Computed values

According to rev-vdW-DF2, the decomposition of chemisorbed or physisorbed CH₂C to surface-bound CHC and H on Si/Ti-terminated Ti₅Si₃(0001) (remark: the program warned about an electronic state) has a ZPE difference between transition state and initial state of -0.07 eV.